Formula  System  Theory  Remark  E$_{peak}$ (O K-edge XAS, peak 5 of 5) [eV]
InGaZnO$_4$ in a low-density amorphous state at 5.24 g/cm³  O atom (neighbours Zn at 1.87 Å (which has 3 O), Zn at 1.98 Å (4 O), Zn at 2.08 Å (4 O), In at 2.20 Å (3 O); 2.55 Å from the defect) at an O vacancy (charge 0; the missing O was bonded to 3 In and 1 Zn; nearest metals In at 1.5 Å, In at 2.0 Å, Zn at 2.8 Å, In at 2.8 Å and In at 3.3 Å), 1 eV broadening, energy scale calibrated to ZnO's measured peak  r²SCAN with half a core hole  such values missed their lab check; a learned potential made the glass  543.0